Ag2 Hg1 (P6_3/mmc, #194) was studied in GGA-PBE, where its calculated band gap equals 0.00 eV.
Ca1 Ge1 Mg1 (F-43m, #216) (-3% biaxial strain in the (111) plane) was studied in GW (G₀W₀@PBE), where its calculated band gap equals 1.00 eV.